First-principles data

Task: estimate the DFT (r2SCAN) result for an O atom (bonded to 1 Ga and 2 Zn; 3.40 Å from the defect) at an O vacancy (charge +2; the missing O was bonded to 2 In and 2 Zn; nearest metals Zn at 2.0 Å, In at 2.4 Å, In at 2.4 Å, Zn at 3.0 Å and Ga at 3.4 Å) in amorphous InGaZnO_x (In/Ga/Zn molar ratio 1/1/2) (remark: not checked against measurements; a learned potential made the glass; includes a lasting rearrangement of the glass; without the cell's charged background, about 0.2 eV higher per unit of positive charge; with the core hole its sign may differ).
Answer: initial-state contribution to the O 1s binding energy shift from the average over O atoms in the defect-free film -0.14 eV and O 1s binding energy shift in the initial-state approximation, relative to the same atom without the defect -0.11 eV